First-principles data

Calculations on a Fe dopant on a Ga site paired with a Cd dopant on a Ga site in hexagonal gallium nitride (charge -1, spin 5/2, about Cs symmetry, nucleus: N with 1 Fe at 1.90 Å, 2 Ga at 1.90 Å and 1 Cd at 2.19 Å, 1.9 Å from the atom with the most spin) with HSE06 yield a principal component of A(¹⁴N) with the smallest absolute value of 4.63 MHz, a ¹⁴N principal hyperfine coupling constant (middle by magnitude) of 6.00 MHz, a ¹⁴N HFC tensor principal value of greatest magnitude of 7.75 MHz and a core-polarization contribution to the ¹⁴N isotropic hyperfine coupling constant of -2.09 MHz.